Formula, Functional, Zr-Br distance to the leaving ligand in the reactant [Å], Total Wiberg-Mayer bond order to the leaving ligand, Relaxed force constant of the bond that breaks [N/m], Bader charge on the leaving ligand in the reactant [e], Electronic dissociation energy to unrelaxed fragments [kJ/mol]
the gas-phase reaction ZrCpBr3 → ZrCpBr2 + Br, PBE0-D3(BJ), 2.506, 1.01, 181, -0.60, 437